Compound; Symmetry; Case; Method; Result
Na3KH4S4; P1, no. 1; -; PBEsol; energy of formation -0.71 eV per atom
Bi3Ca4Ba2F2; I4/mmm, no. 139; -; r2SCAN+SOC; density of states within about 0.4 eV of the Fermi level 0.530 states/eV per atom
Cu5PdBaP2; P4/mmm, no. 123; arsenic-on-phosphorus substitution, site fraction 1/8; HSE06; substitution energy 0.16 eV
YFeF6; Fm-3m; -; PBEsol; net moment 0.62 μB per atom
Co3Si; P6_3/mmc, no. 194; -; r²SCAN; density of states within about 0.4 eV of the Fermi level 1.057 states/eV per atom
In5RhYb; P4/mmm, no. 123; lanthanum-on-ytterbium substitution, site fraction 1/4; r²SCAN; "lattice constant a 4.640 Å; lattice constant c 7.514 Å; mean distance from the doped site to its 12 nearest neighbours 3.299 Å; change in volume per atom 1.657 %"
AgAu5Sb; P4/mmm, no. 123; neutral antisite gold on the silver sublattice, 28 atoms per supercell; r2SCAN+SOC; density of states within about 0.4 eV of the Fermi level 0.361 states/eV per atom
SnSrNa2Cl6; R3, no. 146; zinc-on-sodium substitution (site 1 of 2), site fraction 1/8; PBEsol+U; "net spin moment of the cell 0.998 μB; largest spin moment on one atom 0.388 μB"
Ca2Ni; Cmcm; (001) surface, 6.0 Å film; PBEsol; work function 2.46 eV
Ga3InN2Sb2 (010) surface; Cm, no. 8; thickness t = 7.6 Å; PBEsol; electron affinity 4.10 eV
PtBr2I2; C2/m; Se substituting for Br, 1 in 10; LDA; "net spin moment of the cell 1.073 μB; largest spin moment on one atom 0.455 μB"
K2S2O5; P2_1/m, no. 11; nitrogen-on-oxygen substitution (site 1 of 3), site fraction 1/20; HSE12s; "calculated widest gap near the Fermi level 2.604 eV; calculated gap between filled and empty levels 2.050 eV; net spin moment of the cell 1 μB; largest spin moment on one atom 0.129 μB"